DFT results

With r2SCAN, we obtain for the [1-10]-axis Σ11 (332) symmetric tilt CSL boundary with copper solute atoms in body-centred cubic molybdenum (areal solute density 1.07 atoms/nm²) (remark: this method missed its lab check) a segregation energy from its most stable site in bulk Mo (negative if bound) (most stable site) of -1.10 eV.